Simulation summary

| compound | system | theory | remark | result |
|---|---|---|---|---|
| surface reaction MoO₂(CH₃)Cl* + H* ⟶ MoO₂Cl* + CH₄* on the Mo(110) slab | - | RPBE//rev-vdW-DF2 | the saddle is only one stage's, and another may be higher; DFT didn't follow the whole path | activation barrier from the separately adsorbed reactants 0.77 eV |
| SiH2 adsorbed on fluorinated monoclinic HfO2(-111), with 18.3 F per nm² | coverage 0.76 per nm², intact | ωB97M-V//r2SCAN+rVV10 | not checked against measurements; the surface is metastable, as it has a lower form; a bond of the surface opens | adsorption energy (negative if bound) -1.00 eV |